Calculated properties

HfSiO4 (hafnium silicate) [#141], complex formed by a substitutional yttrium impurity at the hafnium site and a substitutional nitrogen impurity at the oxygen site (Y(Hf)–N(O)), charge 0, spin 1, about Cs symmetry, nucleus: O with 1 Si at 1.60 Å and 2 Hf at 2.12 to 2.27 Å, 2.7 Å from the atom with the most spin, mean of 2 alike; PBEsol on HSE06 geometries (remark: the sign means little, as η is near 1); quadrupole coupling eQVzz/h of ¹⁷O -2.09 MHz
Ga vacancy near the interface between HfO2 and GaAs(110), 3.3 Å into the GaAs from interface 2, the lower (110) face of GaAs against HfO2, at a site bonded to 4 As, Fermi level at the VBM of GaAs, against α-Ga; r²SCAN (remark: one site in one model; a broken-symmetry spin state; not checked against measurements); formation energy (charge -1) 3.43 eV
clean TiN(100), Al atom (in C4H10AlO; bonded to O and C, and to 2 N and 2 Ti of the surface) of the adsorbed product of the step AlMe2(OiPr) → AlMe(OiPr)* + Me*, coverage 0.86 per nm²; r2SCAN on r2SCAN+rVV10 geometries (remark: the program warned about the relaxation's electronic state; the product may have lower forms); Bader charge of Al (ground state) 2.33 e; Bader charge of Al (with the core hole, counting its charge) 2.37 e; adsorbate's gain of Bader electrons with the core hole (which overstates the charge transfer) 0.76
pristine (111) facet of Al, ordered monolayer of the alkyne C8H6 (R-C≡CH → RCC* + ½ H2, R = phenyl), 3.63 molecules per nm², 1 per cell; rev-vdW-DF2 (remark: this kind of calculation missed its lab check; such tilts were far too large); tilt of the tails from the surface normal 38 degrees
monoclinic HfO2(-111) after fluorination to a coverage of 18.3 F/nm², one impact of a neutral 25 eV F atom, incident along the normal, aimed at a point 0.1 Å from the highest Hf atom, on a line that passes 0.54 Å from F 1.8 Å above the top and 0.10 Å from Hf at the top, slab at 0 K, depths below the host's highest atom, negative above it; r2SCAN molecular dynamics (remark: one trajectory, not a mean); depth of the projectile (at 25.7 fs) -1.82 Å; depth of the projectile (at 33.2 fs) -1.46 Å; depth of the projectile (at 56.8 fs) -1.20 Å; depth of the projectile (at 114.6 fs) -1.42 Å; depth of the projectile (at 142.3 fs) -1.40 Å; depth of the projectile (at 225.9 fs) -1.73 Å
non-crystalline Nb2O5, reaction Nb-O + NH3 → Nb-NH2 + H-O of one molecule with one Nb-O bond, at one 3.39 Å bond picked for a low transition state, with the attacked Nb bonded to 5 O, and the leaving O to 2 Nb at angles of 113° and 134° to the bond; PBE0-D3(BJ) on r2SCAN+rVV10 geometries (remark: not checked against measurements; a learned potential made the glass; other bonds change too; the search is unsure in glasses with a metal; counted from a lower form of the glass); energy of the molecule beside the bond before it reacts (relative to the free gas and the empty glass) -1.01 eV
a shorted capacitor of wurtzite Al0.75Y0.25N (0001) between N-ended ZrN(111) electrodes, 8 cation planes thick, ordered alloy with zigzag chains of the rarer cation, rock-salt ZrN strained to fit the film, single domain; r2SCAN+rVV10 (remark: not checked against measurements); mean out-of-plane polar cation-anion offset in the bulk 0.57 Å
bare rutile SnO2(110), ligand transfer O* + MoF6 → O-MoF5* + F*, which hands F to a top Sn atom (originally bonded to 5 O), 1.29 nm² cell; r2SCAN+rVV10 (remark: sensitive to the slab's thickness; the saddle may be that of another motion); F-Sn distance at the transition state (a bond that the reaction forms) 1.95 Å; Mo-O distance at the transition state (a bond that the reaction forms) 1.92 Å; Mo-F distance at the transition state (a bond that the reaction breaks) 2.73 Å; lower bound on the transition state's imaginary frequency 46 cm-1
interstitial H in amorphous In-Si-O with an In/Si atomic ratio of 5/1; HSE06 (remark: a learned potential made the glass; not checked against measurements; some of its traps are shallow in r2SCAN, and may ionise in a larger cell); standard deviation over sites of the energy as a hydroxyl beside two trapped electrons less that as a hydride (charge -1) 0.41 eV
polar o-Hf0.5Zr0.5O2 with 12.5% of the cations replaced by Gd and 3.12% of the O sites left vacant as compensation, clamped to the polar phase's (001) plane at -2% biaxial strain, in its own lowest orientation, one quasi-random Hf14Zr14Gd4O62 cell; r2SCAN+rVV10 (remark: not checked against measurements); shortest edge of the pseudocubic cell 4.985 Å; middle edge of the pseudocubic cell 5.162 Å; longest edge of the pseudocubic cell 5.308 Å
Q³ α-cristobalite SiO2(101) surface (4.9 SiOH nm⁻²), band of the Si-O stretch of OH bonded to Si (mixed with the motion of the slab's own bonds; bend of OH bonded to Hf and Si; 6 modes per cell) at the reacting site after the step O-H* + Hf(OiPr)4 → O-Hf(OiPr)3* + iPrOH, 1.6 nm² cell; r2SCAN+rVV10 (remark: such values missed their lab check in r2SCAN+rVV10; the product may have lower forms); harmonic wavenumber of the band's lowest mode 950 cm-1; harmonic wavenumber of the band's highest mode 982 cm-1; harmonic wavenumber (as seen by a field normal to the surface) 962 cm-1; harmonic wavenumber (as seen by a field parallel to the surface) 968 cm-1
SiH3(NMe2) adsorbed on bare IrO2(110), coverage 0.83 per nm², intact; r2SCAN+rVV10 (remark: this method missed its lab check; partly dissociated, with a bond stretched by over 18%; the thin slab distorts; at best metastable, as a reacted form is lower in r2SCAN+rVV10); adsorption energy (negative if bound) -3.37 eV
cleavage of CF2C(O)CHC(CF3)O* into CF3C(O)CHC(CF)O* and F* on Al/Cu-terminated η2-CuAl(001) (setting with b shortest and a longest); RPBE//rev-vdW-DF2 (remark: no saddle, as the path falls straight to the products); energy of the proposed path's top above the adsorbed reactant 0.14 eV
HCHO(ads) on Ru(0001) at a preadsorbed DMBD coverage of 1.3 nm⁻², 1.59 nm² cell, dmbd: 2,3-dimethylbutadiene; optB88-vdW//rev-vdW-DF2 (remark: the same calculation in rev-vdW-DF2 missed its lab check on clean surfaces); adsorption energy (negative if bound) -1.46 eV
the reaction SiH2Cl2* → SiHCl2* + H* on Si-terminated TaSi2(10-12) precovered with 3.9 N(CH3)2 per nm², 1.53 nm² cell; r2SCAN+rVV10//rev-vdW-DF2 (remark: the same calculation in rev-vdW-DF2 missed its lab check on clean surfaces' barriers; an adsorbed state may be short-lived; it may split as it lands; the layer rearranges into a higher form than its reference, and a lower one may exist; getting through the layer probably has a higher barrier); activation barrier from the adsorbed reactant 0.23 eV
indium zinc oxide (amorphous, 5 In per 1 Zn), O atom (bonded to 3 In and 1 Zn; to 3 In without the defect; 3.18 Å from the defect) at interstitial H (charge -1; as H on metal; nearest metals In at 1.9 Å, In at 2.0 Å, Zn at 2.7 Å, In at 3.2 Å and In at 3.4 Å); r²SCAN (remark: such values missed their lab check; a learned potential made the glass; usually not the lowest form at this charge); quadrupole coupling C_Q of ¹⁷O -2.51 MHz; field-gradient asymmetry η 0.12